DFT results

Si–N bond cleavage in Si(OH)<sub>2</sub>F-NHSiH<sub>3</sub> (a silicon nitride cluster model) by OH⁻ with N(CH<sub>3</sub>)<sub>4</sub>⁺ in aqueous solution, with 3 extra water molecules treated explicitly, 1 mol L⁻¹ preassembled etchant, via an associative pathway; LC-ωPBE-D3(BJ)/SMD//B3LYP-D4 (remark: this method missed its lab check); Gibbs energy of the reactant complex relative to the separated reactants (25 °C): -35.7 kJ/mol; Gibbs energy of the first transition state relative to the separated reactants (Si-O forms and 2 H transfers, 25 °C): 30.9 kJ/mol; Gibbs energy of the first intermediate relative to the separated reactants (adduct, 25 °C): -26.2 kJ/mol; Gibbs energy of the second transition state relative to the separated reactants (H transfer, 25 °C): 11.8 kJ/mol; Gibbs energy of the second intermediate relative to the separated reactants (adduct, 25 °C): 6.1 kJ/mol; Gibbs energy of the third intermediate relative to the separated reactants (adduct, 25 °C): -4.9 kJ/mol
MgZnO<sub>2</sub>:Ta (space group Pmc2₁) with Ta substituting 6.25% of Mg, [Ta_Mg] = 1.3×10²¹ cm⁻³, ordered alloy, periodic array of neutral dopants, at the undoped r2SCAN lattice, site symmetry 1, no spin-orbit coupling; HSE06 on r²SCAN geometries (remark: not checked against measurements; another form is close in energy, and other methods may prefer it); Fermi level above the conduction band edge: 0.736 eV
SiH3SiHSiH3 adsorbed on Si-terminated tetragonal MoSi2(112) precovered with 5.6 I per nm², 1.24 nm² cell; RPBE//rev-vdW-DF2 (remark: the same calculation in rev-vdW-DF2 missed its lab check on clean surfaces; the surface itself rearranges; the layer rearranges into a higher form than its reference, and a lower one may exist; the search may have missed a lower arrangement of the layer); formation energy (against SiH4(g) and H2(g)): 1.64 eV; change in adsorption energy from the clean surface (positive if weaker): 1.91 eV
Ir(111) slab with a p(2×2) array of O adatoms in threefold fcc positions (¼ monolayer), surface Ir atom (bonded to 9 Ir, and to Br of the adsorbate; 1.2 Å below the adsorbate-free surface's top heavy atom; one of 4 alike) beside reacted SiBr4 (split into Br2Si (on Ir and O) and 2 × Br (on Ir)), coverage 0.98 × 10¹⁴ cm⁻²; r²SCAN ΔSCF on r²SCAN+rVV10 geometries (remark: its lab check passed, but had no case like this; other products may be lower); core-level Ir 4f7/2 binding energy (from the Fermi level, calibrated to one measured line): 60.32 eV; core-level Ir 4f7/2 binding-energy shift (relative to the substrate's own line): -0.49 eV; initial-state part of the Ir 4f7/2 shift (relative to the substrate's own line): -0.49 eV; final-state (screening) part of the Ir 4f7/2 shift (relative to the substrate's own line): 0.00 eV
a-In-Zn-O (cation ratio In:Zn = 2:1), Zn atom (bonded to 4 O; 3.74 Å from the defect) at interstitial H (charge -1; as a hydroxyl; nearest metals Zn at 2.5 Å, In at 2.5 Å, Zn at 2.5 Å, In at 2.9 Å and Zn at 3.1 Å); r2SCAN (remark: not checked against measurements; a learned potential made the glass; it may ionize in a larger cell; metals trap two of the electrons, and in HSE06 such forms are almost never as stable as charge +1; without the cell's charged background, about 0.2 eV higher per unit of positive charge; with the core hole its sign may differ); initial-state Zn 1s binding-energy shift (relative to its element's mean in the defect-free film): 0.06 eV; initial-state Zn 1s binding-energy shift (relative to the same atom without the defect): 0.10 eV
isolated Sb atom adsorbed at the B-type ledge of Hf(0001) (triangular microfacet geometry); RPBE (remark: not checked against measurements); adsorption energy at the step's foot, from the free atom (negative if bound): -4.522 eV
clean (110) surface of AlSb, reaction Zn(C2H5)2(g) → ZnC2H5* + C2H5* (dissociative adsorption; ZnC2H5 goes to the Sb atom and C2H5 to the Al atom) at two bonded surface atoms (bare Al and bare Sb), lateral cell area of 1.61 nm²; r²SCAN+rVV10 (remark: not checked against measurements); adsorption energy before reaction (negative if bound): -1.31 eV; reaction energy (from the separated reactants to the product): -1.62 eV
GaN, Be<sub>Ga</sub>, charge 0, spin 1/2, about C3v symmetry, nucleus: N with 4 Ga at 1.95 Å, 2.99 Å from the atom with the most spin, mean of 3 alike; PBEsol on HSE06 geometries; isotropic ¹⁴N hyperfine coupling a: 2.96 MHz; axial ¹⁴N hyperfine coupling b (A∥ = a + 2b): 2.85 MHz; quadrupole coupling eQVzz/h of ¹⁴N: 0.27 MHz; net spin on the atom (in its Voronoi cell): 0.053 electrons
lone Nb ad-atom on Cu(111); transition-state theory on r²SCAN+rVV10 (remark: this method missed its lab check on barriers; only a scale, as the barrier is under 3 kT); rate per path of hopping in the easiest direction (25 °C): 6.3e+11 s⁻¹; rate per path of hopping in the easiest direction (100 °C): 7.4e+11 s⁻¹; rate per path of hopping in the easiest direction (250 °C): 8.9e+11 s⁻¹; rate per path of hopping in the easiest direction (400 °C): 9.9e+11 s⁻¹
Si<sub>0.5</sub>Ge<sub>0.5</sub>(100) with Si–OH and Ge–H on every dimer, alternating sides along the dimer row, C atom (in C2H5Zn; bonded to 2 H, C and Zn) of the adsorbed product of the step O-H* + ZnEt2 → O-ZnEt* + C2H6, coverage 0.82 × 10¹⁴ cm⁻²; r²SCAN on r²SCAN+rVV10 geometries (remark: one random arrangement of the alloy; the product may have lower forms); Bader charge of C (ground state): -0.28 e; Bader charge of C (with the core hole, counting its charge): -1.15 e; adsorbate's gain of Bader electrons with the core hole (which overstates the charge transfer): 0.19
tetragonal HfSiO<sub>4</sub> (I4<sub>1</sub>/amd), Gd<sub>Hf</sub>; r2SCAN; unpaired electrons outside 4f shells (charge 0): 1; unpaired electrons outside 4f shells (charge -1): 0.0
a-In-Ga-O (cation ratio In:Ga = 1:2), O atom (bonded to 1 In and 2 Ga; 2.78 Å from the defect) at an O vacancy (charge 0; the missing O was bonded to 1 In and 3 Ga; nearest metals Ga at 1.6 Å, Ga at 1.7 Å, Ga at 2.3 Å, In at 2.7 Å and Ga at 3.2 Å); r2SCAN (remark: such values missed their lab check; a learned potential made the glass); quadrupole coupling C_Q of ¹⁷O: 5.60 MHz; field-gradient asymmetry η: 0.48